Calculated properties

| formula | symmetry | system | functional | remark | result | observed |
|---|---|---|---|---|---|---|
| rhombohedral silver indium ditelluride (AgInTe$_2$) | R3m | - | r²SCAN | - | computed E$_{gap}$ 0.0 eV | AgInTe2 (I-42d): band gap 1.0 eV |
| rhombohedral Nb$_2$Ti$_2$C$_3$ | R3m | - | GGA-PBEsol | - | volume per atom 12 Å³/atom | - |
| Ba2Mg2Bi2O | P63/mmc | - | GGA-PBEsol | without LO-TO splitting | highest phonon wavenumber at q = 0 (without LO–TO splitting) 633 cm⁻¹ | - |
| trigonal SnPbSi | P3m1 | - | v2-sregTM | - | DOS near E$_F$ (about ±0.2 eV) 0.148 states/eV per atom | - |
| BaAuSn3 | I4mm | - | r²SCAN | - | computed E$_{gap}$ 0.0 eV | - |
| tetragonal AgAl$_5$ | P4/mmm | - | r²SCAN | - | a 2.856 angstrom; c-axis lattice parameter 11.88 angstrom; theoretical density 4.160 g/cm3; average nearest-neighbor distance ⟨d$_{NN}$⟩ 2.821 angstrom | - |
| Sc2N | R-3m | - | r²SCAN | - | room-temperature resistivity 33 μΩ cm | - |
| tetragonal LaGd$_2$In$_3$ | P4/mmm | - | PET-OMat-S (machine-learned potential) | doubtful: it relaxed to a cell whose proportions differ from the given one's by over 8% | elastic stiffness constant C$_{44}$ 39.91 GPa; Poisson's ratio ν$_H$ in the Hill approximation 0.297; longitudinal sound speed in the polycrystalline material 3.246 km/s; transverse wave speed c$_T$ in a polycrystalline solid 1.745 km/s; Debye temperature derived from elastic moduli 189.7 K | - |
| triclinic ordered BaAs$_{0.25}$P$_{2.75}$ | P1 | - | HSE06 | - | E$_f$ -0.8 eV per atom | - |
| tetragonal Rh$_4$Zn$_3$Al | I4/mmm | - | WC | - | computed E$_{gap}$ 0.0 eV | - |
| orthorhombic Mg$_2$NiO$_3$ | Immm | - | OFR2 | - | volume per atom 9 Å³/atom | - |
| orthorhombic BiCuO$_4$ | Cmmm | +0.5% biaxial strain in the (001) plane | GGA-PBEsol | - | DOS near E$_F$ (about ±0.2 eV) 0.389 states/eV per atom; strain energy E$_s$ 0.423 meV per atom; mean in-plane stress (negative in compression) 1.127 GPa | - |
| InAl6N7 | R3m | - | PET-OMat-S+D3(BJ) (machine-learned potential) | - | lowest zone-center optical phonon frequency (negative if imaginary) 74.42 cm⁻¹ | - |
| cubic Li$_2$ZnSi | F-43m | - | SCAN | - | orientationally averaged effective hole mass (harmonic average) 0.113 m0 | - |
| tetragonal Pb$_6$HgSe$_7$ | I4/mmm | - | mBEEF | - | E$_f$ -0.4 eV per atom | - |
| tetragonal Pd$_7$Tl | I4/mmm | - | PET-OMAD-S (machine-learned potential) | - | volume per atom 15 Å³/atom | - |
| cubic TaSi | P2$_1$3 | - | r²SCAN | - | volume per atom 16 Å³/atom | - |
| Co2Cd2Ge | P-3m1 | - | SevenNet-0 (machine-learned potential) | - | volume per atom 16 Å³/atom | - |
| cubic cesium hexachloropalladate (Cs$_2$PdCl$_6$) | Fm-3m | - | r²SCAN | - | volume per atom 30 Å³/atom | - |
| rhombohedral Nb$_6$C$_3$N | R3 | - | GGA-PBEsol | - | DOS near E$_F$ (about ±0.2 eV) 0.535 states/eV per atom; arithmetic mean of the Voigt and Reuss shear moduli 126.5 GPa; Young's modulus (Voigt–Reuss–Hill average) 329.6 GPa; elastic stiffness constant C$_{11}$ 454.9 GPa; elastic stiffness constant C$_{12}$ 169.3 GPa; elastic stiffness constant C$_{13}$ 205.7 GPa | - |
| tetragonal HfPtPd$_2$ | P4/mmm | - | LDA | - | E$_f$ -1.0 eV per atom | - |
| YNbO4 | P2/c | - | HSE06+BSE | - | E$_b$^exc of the direct-exciton ground state 1.084 eV; 589 nm refractive index with excitonic contributions included 2.242 | - |
| rhombohedral AlSiSe | R-3m | - | AFQMC | - | cohesive energy (E$_{coh}$) 4.263 eV per atom | - |
| orthorhombic Si$_3$N$_2$O$_3$ | Cmcm | - | HSE06 | doubtful: it relaxed to a cell whose proportions differ from the given one's by over 8% | E$_f$ -1.8 eV per atom | - |